DFT results

Q: What does r²SCAN give for hexagonal AsPU2 in P63/mmc?
A: The ρ is 9.81 g/cm3, the atomisation energy per atom is 5.43 eV atom⁻¹ and the density of states at the Fermi level is 0.461 per eV per atom.

Q: What does r2SCAN+rVV10 give for orthorhombic AuCsPt2Se4 in Cmmm?
A: The ρ is 6.96 g/cm3, the formation energy with respect to competing phases is 145 meV atom⁻¹ and the atomisation energy per atom is 3.92 eV atom⁻¹.

Task: estimate the r²SCAN result for cubic H6LiRuZr in F-43m.
Answer: cell volume per atom 7.9 Å³ per atom

Task: estimate the r²SCAN result for hexagonal PtSiSr in P63/mmc.
Answer: magnetic moment per atom 0.00 μB per atom